Ca5Nb3O12 (space group P21/c) was studied in r2SCAN, where its formation energy equals -3.19 eV per atom.
TiNb4Te2Se6 (space group P63/mmc) was studied in r2SCAN, where its shear modulus equals 52 GPa and its Young's modulus equals 125 GPa.
cubic Pd$_{7}$Pt$_{6}$Cu$_{19}$ intermetallic (space group Fm$\bar{3}$m, no. 225) was studied in r2SCAN, where its formation energy equals -0.14 eV per atom.
Within r2SCAN, tetragonal titanium manganese ruthenium germanide TiMnRuGe (space group I$\bar{4}$m2, no. 119) is found to have a shear modulus of 61 GPa and a Young's modulus of 164 GPa.
Within r2SCAN, BaInAlSi (space group Cmcm) is found to have a density of 4.84 g/cm³, an energy above competing phases of 117 meV/atom, a cohesive energy of 3.53 eV/atom and a states at Fermi level of 0.27 per eV per atom.
Within r2SCAN, the (213) surface plane of tetragonal vanadium manganese boride VMn$_{4}$B$_{3}$ (space group I4/mcm, no. 140) is found to have a surface energy of 2.66 J/m².
The (10-11) surface of Ti3Mn3Ge2Si (space group P-62m) was studied in r2SCAN, where its surface energy equals 2.08 J/m².
triclinic lanthanum niobium oxide LaNbO$_{3}$ (space group P$\bar{1}$, no. 2) was studied in r2SCAN, where its density equals 6.51 g/cm³, its energy above competing phases equals 71 meV/atom and its cohesive energy equals 6.94 eV/atom.
rhombohedral aluminum molybdenum oxide Al$_{6}$MoO$_{12}$ (space group R$\bar{3}$, no. 148) was studied in HSE06, where its net magnetic moment equals 0.00 μB per atom.
Within r2SCAN+rVV10, rhombohedral cobalt iron selenide Co$_{2}$FeSe$_{3}$ (space group R$\bar{3}$c, no. 167) (remark: the magnetic order is undecided) is found to have a net magnetic moment of 0.00 μB per atom.
Within r2SCAN, triclinic Na$_{2}$GaBO$_{4}$ (space group P$\bar{1}$, no. 2) is found to have a volume of 10.9 Å³ per atom.
orthorhombic hafnium titanium oxide Hf$_{2}$TiO$_{5}$ (space group Pca2$_{1}$, no. 29) was studied in r2SCAN+U, where its largest atomic moment equals 0.74 μB, its magnetisation equals 0.00 T and its lead of parallel spins over the best other order equals -27 meV per magnetic atom.
Within r2SCAN, Mo6AgC (space group Amm2) is found to have a density of 9.83 g/cm³, an energy above competing phases of 96 meV/atom, a cohesive energy of 5.49 eV/atom and a states at Fermi level of 0.49 per eV per atom.
Within r2SCAN, rhombohedral indium tungsten nitride InWN$_{3}$ (space group R$\bar{3}$m, no. 166) is found to have a density of 6.17 g/cm³ and a cohesive energy of 5.14 eV/atom.
monoclinic lanthanum aluminum selenide La$_{2}$AlSe$_{5}$ (space group Cm, no. 8) was studied in r2SCAN+rVV10, where its formation energy equals -1.81 eV per atom.
triclinic titanium selenide Ti$_{3}$Se$_{7}$ (space group P$\bar{1}$, no. 2) was studied in r2SCAN+rVV10, where its bulk modulus equals 45 GPa.